First-principles data

1. HfO2 (Pca2_1), defect pair of a Ti substitutional on Hf and a F substitutional on O, charge -1, spin 1, on the O site with 3 Hf at a mean 2.10 Å, about C1 symmetry, nucleus: Hf with 7 O at 2.06 to 2.22 Å, 3.37 Å from the atom with the most spin: DD-PBE0 on HSE06 geometries (remark: hardly checked against measurements for such a metal; the electron may be partly the host's own; the isotropic part lacks core polarization) Hf-177 isotropic HFCC 4.41 MHz, dipolar ¹⁷⁷Hf hyperfine coupling constant T (A∥ = a_iso + 2T) -0.15 MHz
2. an N vacancy near the interface of pseudomorphic Al0.25Ga0.75N on GaN(0001), 4.2 Å into the GaN from interface 1, the Ga face, (0001), of GaN against Al0.25Ga0.75N, total charge +2, reaction: H in the N vacancy → the vacancy + H on a nearby anion: DFT (r2SCAN) (remark: one path at one site in one model; not checked against measurements) ΔE‡ (forward) 2.31 eV
3. elementary step CH3C(O)CHCHCHCH* + O* → CH2C(O)CHCHCHCH* + OH* on Pt(111): RPBE//rev-vdW-DF2 (remark: the barrier may be too low, as DFT didn't follow the whole path) transition-state energy relative to the separately adsorbed reactants 1.39 eV
4. amorphous Si3N4 with 4.3 F and 4.3 NH per nm², surface Si atom (bonded to 3 N, and to O of the adsorbate; 2.1 Å below the adsorbate-free surface's top heavy atom) beside reacted O2 (split into O (on N) and O (on Si)), coverage 0.86 per nm²: r2SCAN on r2SCAN+rVV10 geometries (remark: one small patch, and a learned potential made the glass; the surface is metastable, as it has a lower form; other products may be lower) Si Bader charge (ground state) 3.10 e, net Bader charge of the core-ionized silicon atom, core-hole charge included 3.12 e
5. bare tetragonal SrTiO3(001), TiO2-ended, ordered monolayer of the alcohol C10H5F17O (R-OH → RO* + H*, R = 1H,1H,2H,2H-perfluorodecyl, H* on a surface anion), 2.2 molecules per nm², 2 per cell: r2SCAN+rVV10 on rev-vdW-DF2 geometries (remark: this kind of calculation missed its lab check; such changes were mostly too negative) work function shift ΔΦ on coating (vacuum-level step, excluding band bending) 0.16 eV
6. intermediate in the gas-phase formation of NbClI4 and TiCl3I from NbI5 and TiCl4 via ligand exchange, singlet, with both the old and the new bonds: ωB97X-D3(BJ) r_Ti–I (bond formed during the reaction) 2.83 Å, MBO of the Ti–I bond that forms in the reaction 0.58
7. W(001)/orthorhombic Hf0.5Zr0.5O2/W(001) stack, Hf atom (bonded to 4 O at 2.08 to 2.29 Å and 2 W at 3.04 to 3.12 Å; 2.2 Å from the defect's centre; 2.4 Å into the orthorhombic Hf0.5Zr0.5O2 from the electrode's outer plane that the polarization points towards) at an O vacancy (2.0 Å into the orthorhombic Hf0.5Zr0.5O2 from the electrode's outer plane that the polarization points towards) in a stack: r2SCAN ΔSCF (remark: atoms' shifts narrowly missed their lab check; one small model of the interface; without the defect, a final state screened by an electron from the metal, up to 1 eV under the poorly screened one; a final state screened by an electron from the metal, up to 1 eV under the poorly screened one; the frozen core made Hf's shifts 21% too large in test molecules) Hf 4f chemical shift relative to the same atom in the absence of the defect -0.50 eV
8. surface reaction SiH4_ad → SiH3_ad + H_ad on Si-terminated TaSi2(10-12) in the presence of 17.7 coadsorbed Ta per nm², 1.53 nm² cell: rev-vdW-DF2 (remark: this method missed its lab check on clean surfaces' barriers; the layer has a lower arrangement that the search missed) TS energy vs. gas-phase reactant -2.68 eV
9. O penetration into stepped Ir(211), the most weakly bound atom of an adsorbed layer of 15.1 O atoms/nm² (11 per cell), with the others left on the surface, from its most stable site up to 2.15 Å deep to that 2.15 to 4.3 Å deep: rev-vdW-DF2 + harmonic transition-state theory (remark: not checked against measurements) log10 k (k in s⁻¹) at 200 °C -26.5, log10 k (k in s⁻¹) at 300 °C -19.6, log10 k (k in s⁻¹) at 400 °C -14.7
10. hexagonal La2O3, defect pair of an Al substitutional on La and an Al substitutional on La, charge 0, atom: Al with 4 O at 1.77 to 1.86 Å and 1 Al at 2.65 Å, part of the defect: DFT (r2SCAN) net Bader charge on Al in the ground state 2.45 e
11. transition state of the first step in aqueous-phase Ge-O cleavage of the GeO2 model compound Ge(OGeH3)2(OH)-OGeH3 by HF plus H3O⁺, 3 further explicit waters, etchant at 1 mol/L, its parts already together, associative path; at this point: Ge-F forms and 2 H transfers: ωB97M-V/SMD//B3LYP-D4 Wiberg index of the scissile Ge–O bond to the leaving group 0.56, intrinsic atomic orbital partial charge on the central germanium atom 1.75 e, intrinsic atomic orbital (IAO) charge of the departing oxygen -0.78 e, Ge-F Wiberg bond order (forming bond) 0.12
12. amorphous Al2O3/amorphous In3GaZn2O8 heterostructure, O vacancy with added S (charge +6; 1.1 Å into the amorphous In3GaZn2O8 from the interface; nearest its centre are S at 0.0 Å, O at 1.5 Å and O at 1.5 Å) in a stack: PBEsol on HSE06 geometries (remark: atoms' shifts narrowly missed their lab check; one small model of the interface; includes a wider rearrangement of the stack; an unsure alignment; atoms move off their sites; the passivant doesn't stay bonded at the defect) change in O 1s binding energy on introducing the defect (initial-state model, single atom, lower in value of 2 kinds of site 1.5 Å from the defect centre) 2.91 eV, defect-induced O 1s XPS binding energy shift in the initial-state approximation for the one atom of the higher-valued of 2 types located 1.5 Å from the center of the defect 3.86 eV, change in initial-state O 1s binding energy caused by the defect at one atom 1.6 Å from its centre 4.52 eV, change in initial-state Al 2p binding energy caused by the defect at one atom 2.8 Å from its centre 1.68 eV, change in initial-state Al 2p binding energy caused by the defect at one atom 2.9 Å from its centre 1.83 eV, change in initial-state Zn 2p binding energy caused by the defect at one atom 3.0 Å from its centre 1.60 eV
13. MgZn7Se8 (F-43m), C substitutional on Se, an ordered alloy, on the 16e site with 3 Zn + 1 Mg neighbours at a mean 2.47 Å: hybrid DFT (HSE06) lowest stable net charge -2 e
14. HfZrO4 (Pc), defect pair of an Y substitutional on Hf and a Ta substitutional on Hf, polar orthorhombic phase, Hf and Zr in alternate (001) planes, charge +1, spin 1/2, about C1 symmetry, nucleus: Zr with 7 O at 2.04 to 2.26 Å, 3.13 Å from the atom with the most spin: r2SCAN on HSE06 geometries (remark: a lower, rearranged state exists; the isotropic part lacks core polarization; in a test radical the isotropic part was over 25% off the all-electron value) ⁹¹Zr anisotropic hyperfine coupling constant b (A∥ = a + 2b) -0.34 MHz
15. ferroelectric LiTaO3 (R3c), Rh on Li's site: DFT (r2SCAN) rhodium Bader net charge at a total defect charge of +5 1.95 e, rhodium Bader net charge at a total defect charge of +4 1.83 e, rhodium Bader net charge at a total defect charge of +3 1.64 e, rhodium Bader net charge at a total defect charge of +2 1.36 e, rhodium Bader net charge at a total defect charge of 0 0.75 e, rhodium Bader net charge at a total defect charge of -2 0.02 e
16. H3O⁺-assisted hydrolysis of GeH2(OH)–SeGeH3 (a cluster mimicking GeSe) at the Ge–Se bond in water, 3 further explicit waters, etchant at 1 mol/L, associative path: LC-ωPBE-D3(BJ)/SMD//B3LYP-D4 (remark: this method missed its lab check; the vibrations don't confirm a saddle; probably too high, as the hydronium must stay beside the bond) ΔG‡(TS2) with respect to the separated reactants for Ge–O bond formation at 25 °C 102.1 kJ mol⁻¹